When MgZr2Rh (space group #99) (at 6 GPa) is calculated with optB86b-vdW, the near-Fermi-level density of states (DOS, window half-width ≈ 0.2 eV) is 0.475 states/eV per atom and the ⟨vF⟩ is 4.157 10⁵ m/s.
We ran vdW-DF-cx on CaCd2La (space group #225) and found that its near-Fermi-level density of states (DOS, window half-width ≈ 0.2 eV) is 0.704 states/eV per atom and its ⟨vF⟩ is 4.737 10⁵ m/s.
When VWS2Te2 (space group #156) is calculated with rVV10, the near-Fermi-level density of states (DOS, window half-width ≈ 0.2 eV) is 0.337 states/eV per atom, the spin polarisation near the Fermi level is -70.54 %, the shear modulus (VRH average) is 22.92 GPa, the Hill-averaged Young's modulus is 58.90 GPa, the elastic tensor component C11 is 144.6 GPa and the elastic tensor component C12 is 36.72 GPa.
When NiAl3 (space group #12) (+2% uniaxial strain along [100]) is calculated with DFT (r2SCAN), the near-Fermi-level density of states (DOS, window half-width ≈ 0.2 eV) is 0.451 states/eV per atom, the ⟨vF⟩ is 6.882 10⁵ m/s, the energy relative to the unstrained structure is 0.875 meV atom⁻¹ and the stress along the uniaxial loading direction (positive for tension) is 1.061 GPa.
We ran LDA (VWN) on Au2SnSb2 (space group R-3m) and found that its near-Fermi-level density of states (DOS, window half-width ≈ 0.2 eV) is 0.492 states/eV per atom.
When epsilon-Ag3Sn (+2% biaxial strain in the (001) plane) is calculated with WC, the near-Fermi-level density of states (DOS, window half-width ≈ 0.2 eV) is 0.250 states/eV per atom.
When Zn2Cu (space group #129) (-1.2% biaxial strain in the (001) plane) is calculated with DFT (LDA), the near-Fermi-level density of states (DOS, window half-width ≈ 0.2 eV) is 0.213 states/eV per atom.
We ran DFT-PBEsol on γ-Nb4N3 and found that its near-Fermi-level density of states (DOS, window half-width ≈ 0.2 eV) is 0.398 states/eV per atom.
We ran hybrid DFT (HSE06) on LaCo2Ga2B (space group P4/mmm) (+1.12% shear strain between [100] and [001]) and found that its near-Fermi-level density of states (DOS, window half-width ≈ 0.2 eV) is 0.269 states/eV per atom, its spin polarisation near the Fermi level is 61.95 %, its maximum atom-resolved spin moment is 1.397 μB, its energy relative to the unstrained structure is 0.506 meV atom⁻¹ and its shear stress τ is 0.945 GPa.
When MoWGe4 (space group #65) (at 3 GPa) is calculated with hybrid DFT (HSE06), the near-Fermi-level density of states (DOS, window half-width ≈ 0.2 eV) is 0.077 states/eV per atom.
When HfTaNi4Si4 (space group #65) (at 15 GPa) is calculated with DFT (r2SCAN), the near-Fermi-level density of states (DOS, window half-width ≈ 0.2 eV) is 0.501 states/eV per atom.
We ran rev-vdW-DF2 on BaSrCuAs2 (space group Cmc21) and found that its near-Fermi-level density of states (DOS, window half-width ≈ 0.2 eV) is 0.638 states/eV per atom.
When In4NPAs2 (space group P3m1) (+1.5% biaxial strain in the (10-10) plane) is calculated with DFT (LDA), the near-Fermi-level density of states (DOS, window half-width ≈ 0.2 eV) is 0.115 states/eV per atom.
We ran hybrid DFT (HSE06) on CrB-type NiB and found that its near-Fermi-level density of states (DOS, window half-width ≈ 0.2 eV) is 0.181 states/eV per atom and its ⟨vF⟩ is 7.557 10⁵ m/s.
We ran DFT (LDA) on Nb3Rh (space group #225) and found that its near-Fermi-level density of states (DOS, window half-width ≈ 0.2 eV) is 0.681 states/eV per atom and its total-energy difference E − E_Pm-3n is 51.11 meV atom⁻¹.
When Eu2Au4ZnGaIn2 (space group #21) is calculated with DFT (r2SCAN), the near-Fermi-level density of states (DOS, window half-width ≈ 0.2 eV) is 0.844 states/eV per atom, the spin polarisation near the Fermi level is 47.05 %, the shear modulus (VRH average) is 11.98 GPa, the Hill-averaged Young's modulus is 34.13 GPa, the maximum atom-resolved spin moment is 6.871 μB and the Hill-averaged Poisson ratio is 0.424.
We ran DFT (LDA) on TiPdPt (space group #194) and found that its near-Fermi-level density of states (DOS, window half-width ≈ 0.2 eV) is 0.742 states/eV per atom.
We ran hybrid DFT (HSE06) on In3P2As (space group #164) (-1% uniaxial strain along [0001]) and found that its near-Fermi-level density of states (DOS, window half-width ≈ 0.2 eV) is 0.385 states/eV per atom.
When NbTiWSi6 (space group P2) is calculated with optB88-vdW, the near-Fermi-level density of states (DOS, window half-width ≈ 0.2 eV) is 0.345 states/eV per atom.
We ran DFT (r2SCAN) on Rh3Zn (space group #221) and found that its near-Fermi-level density of states (DOS, window half-width ≈ 0.2 eV) is 1.085 states/eV per atom, its ⟨vF⟩ is 3.467 10⁵ m/s, its ħω_p (directional average) is 6.077 eV and its orientation-averaged ρλ product is 6.337 10⁻¹⁶ Ω m².
When AuAl (space group P213) is calculated with HISS, the near-Fermi-level density of states (DOS, window half-width ≈ 0.2 eV) is 0.163 states/eV per atom.
When CdSc2ZrO (space group P4/mmm) (on the lattice of MgSc2ZrO) is calculated with WC, the near-Fermi-level density of states (DOS, window half-width ≈ 0.2 eV) is 0.578 states/eV per atom.
We ran optB86b-vdW on Fe5NiGa2 (space group #139) (-1% biaxial strain in the (100) plane) and found that its near-Fermi-level density of states (DOS, window half-width ≈ 0.2 eV) is 0.737 states/eV per atom, its spin polarisation near the Fermi level is -45.44 % and its maximum atom-resolved spin moment is 2.364 μB.
When ZrMoS4 (space group #160) is calculated with rVV10, the near-Fermi-level density of states (DOS, window half-width ≈ 0.2 eV) is 0.339 states/eV per atom, the shear modulus (VRH average) is 23.72 GPa, the Hill-averaged Young's modulus is 61.39 GPa, the elastic tensor component C11 is 151.4 GPa, the elastic tensor component C12 is 66.34 GPa and the elastic tensor component C13 is 12.16 GPa.
We ran rVV10 on linzhiite (FeSi2) and found that its near-Fermi-level density of states (DOS, window half-width ≈ 0.2 eV) is 0.436 states/eV per atom and its ⟨vF⟩ is 2.301 10⁵ m/s.
We ran hybrid DFT (HSE06) on Ca2NiPtIn4 (space group Amm2) and found that its near-Fermi-level density of states (DOS, window half-width ≈ 0.2 eV) is 0.354 states/eV per atom, its shear modulus (VRH average) is 34.70 GPa, its Hill-averaged Young's modulus is 88.85 GPa, its Hill-averaged Poisson ratio is 0.280, its longitudinal sound speed in the polycrystalline material is 3.909 km s⁻¹ and its polycrystalline transverse sound velocity is 2.161 km s⁻¹.
When CdVPd2 (space group #123) is calculated with hybrid DFT (HSE06), the near-Fermi-level density of states (DOS, window half-width ≈ 0.2 eV) is 0.498 states/eV per atom and the ⟨vF⟩ is 5.354 10⁵ m/s.
When SnGeSc2S5 (space group #160) is calculated with vdW-DF3-opt1, the near-Fermi-level density of states (DOS, window half-width ≈ 0.2 eV) is 0.203 states/eV per atom.
When CuZn2Si (space group #25) is calculated with DFT-PBEsol, the near-Fermi-level density of states (DOS, window half-width ≈ 0.2 eV) is 0.305 states/eV per atom, the ⟨vF⟩ is 9.246 10⁵ m/s, the shear modulus (VRH average) is 9.52 GPa, the Hill-averaged Young's modulus is 27.60 GPa, the ħω_p (directional average) is 8.283 eV and the Hill-averaged Poisson ratio is 0.450.
We ran SCAN on AlRh (space group #141) (on the lattice of AlCu) and found that its near-Fermi-level density of states (DOS, window half-width ≈ 0.2 eV) is 0.672 states/eV per atom and its ⟨vF⟩ is 4.350 10⁵ m/s.
When TaRuCo (space group #194) (at 3 GPa) is calculated with hybrid DFT (HSE06), the near-Fermi-level density of states (DOS, window half-width ≈ 0.2 eV) is 0.366 states/eV per atom.
When Y2ZnIn (space group #123) (-2.4% uniaxial strain along [001]) is calculated with HISS, the near-Fermi-level density of states (DOS, window half-width ≈ 0.2 eV) is 0.477 states/eV per atom, the ⟨vF⟩ is 5.021 10⁵ m/s, the energy relative to the unstrained structure is 3.437 meV atom⁻¹ and the stress along the uniaxial loading direction (positive for tension) is -1.905 GPa.